DFT results

Q: What does hybrid DFT (HSE06) give for an As vacancy near the interface of Al2O3 on cation-terminated In0.5Ga0.5As(001) (7.9 Å into the In0.5Ga0.5As from interface 2, the lower cation-terminated (001) face of In0.5Ga0.5As against Al2O3, at a site bonded to 2 Ga + 2 In) (remark: one site in one model; one charge is only metastable; this method missed its lab check; includes rebonding)?
A: The ε_vert(0→-1) − E_VBM(In0.5Ga0.5As) is 1.03 eV, the E(q = -1, geometry of q = 0) − E(q = -1, relaxed geometry) is 0.38 eV, the ε_vert(-1→0) − E_VBM(In0.5Ga0.5As) is 0.37 eV, the E(q = 0, geometry of q = -1) − E(q = 0, relaxed geometry) is 0.28 eV and the offset ΔQ of the potential energy minima in the configuration coordinate diagram, 0/-1 is 6.2 amu^½ Å.